formula & case & functional & electron affinity [eV] \\
\hline
GaAl2N3 & (010) film, about 14 Å thick ({110} on the underlying cubic axes), with Sc for the outermost Al & HSE & 1.63 \\